Simulation summary

With RPA, we obtain for the lanthanum silicide La₅Si₃ [I4/mcm, tetragonal] (r²SCAN-relaxed geometry) an E_f of -0.61 eV/atom.

With PBE+D3, we obtain for Bi₂ZnB₂O₇ [Pba2, orthorhombic] an E_f of -1.83 eV/atom.

With HSEsol, we obtain for Sr2CdGe2OS6 [P-421m] an E_f of -1.37 eV/atom.

Calculations on Cs₂ZnGe₃S₈ [P2₁/c, monoclinic] with r2SCAN-L (remark: it relaxed far from the starting structure) yield an E_f of -0.83 eV/atom.